Calculated properties

Compound & Space group & Case & Method & Remark & Energy of CH4's fragments side by side in r2SCAN [eV] \\
\hline
ordered CdTe0.5Se0.5 & P-4m2 & (110) face & r²SCAN & on (110), C next to Cd, H to Se & 1.32 \\
half-Heusler TiPtGe & - & (100) face & r²SCAN & on (100), next to Pt and Ti & -0.20 \\